crystal; space group; case; method; remark; E_form [eV]
SnZnSeTe; Cm; neutral Se vacancy, 36-atom cell, from the pure elements; DFT-LDA; doubtful: it includes the strain energy of another functional's geometry; 1.91
CaRuGa2 intermetallic; R-3m; neutral Ca vacancy, 32-atom cell, from the pure elements; GGA-PBEsol; -; 3.14
As3 Ga5 In3 P5; Pmm2; neutral As antisite on the In site (next to 4 P), 32-atom cell, from the pure elements; r2SCAN+D3(BJ); -; 2.35
SrAg3Ga2; P6/mmm; neutral Sr interstitial, 36-atom cell, from the pure elements; PET-OMat-S (machine-learned potential); -; 1.99
barium niobium oxide (BaNb5O8); P4/m; neutral Ar in an interstitial position, 28-atom cell, from the pure elements; r2SCAN meta-GGA; -; 7.07
Nb2 Pt3 S6 Se4; P3m1; neutral Pt antisite on the S site (site 3 of 6), 45-atom cell, from the pure elements; r2SCAN+D3(BJ); -; 1.12
zirconium niobium nitride (ZrNb5N6); R32; neutral Nb vacancy (site 2 of 2), 48-atom cell, from the pure elements; r2SCAN+D3(BJ)-ATM+SOC; doubtful: it includes the strain energy of another functional's geometry; 2.02
strontium gallium germanide (Sr2Ga2Ge); C2/m; neutral Kr in an interstitial position, 30-atom cell, from the pure elements; GGA-PBEsol; -; 3.08
Ti6CuAl intermetallic; P-6m2; neutral Ti vacancy (site 2 of 2), 24-atom cell, from the pure elements; r2SCAN meta-GGA; -; 1.87
TaRu3 intermetallic; P6_3/mmc; neutral Ru vacancy, 24-atom cell, Ru-rich; GGA-PBEsol; -; 2.35
Ga3 N2 P1; R3; neutral N vacancy (site 2 of 2), 24-atom cell, from the pure elements; MS1; doubtful: it includes the strain energy of another functional's geometry; 1.93
Sc2Au3In intermetallic; P-3m1; neutral Au vacancy (next to 6 Au, 3 In and 5 Sc), 36-atom cell, from the pure elements; MACE-MPA-0 (machine-learned potential); -; 1.39